Computed values

When Rh_3 cluster on an h-BN monolayer (unreacted with the surface) is calculated with r2SCAN+rVV10 (remark: this method missed its lab check), the energy of the heaped or upright form less the flat-lying form is -0.11 eV. We ran HSE on a vacancy of Si next to a vacancy of Si in 4H-SiC (P63mc) (on the quasi-cubic site of Si and the quasi-cubic site of Si, net spin 2 μB at charge 0 and 3 μB at charge -1) (remark: the same atoms are lower as another defect; the spin is unsure; may be a broken-symmetry spin state; such values missed their lab check) and found that its reorganization energy in charge state 0, from the optimized geometry of charge state -1 is 0.41 eV, its Huang–Rhys factor in charge state 0, starting from the geometry of charge state -1 is 6.2, its energy of the effective phonon mode at charge 0, 1D configuration coordinate for the 0/-1 transition is 60 meV, its reorganization energy in charge state -1, from the optimized geometry of charge state 0 is 0.36 eV, its Huang–Rhys factor in charge state -1, starting from the geometry of charge state 0 is 5.3 and its energy of the effective phonon mode at charge -1, 1D configuration coordinate for the 0/-1 transition is 58 meV.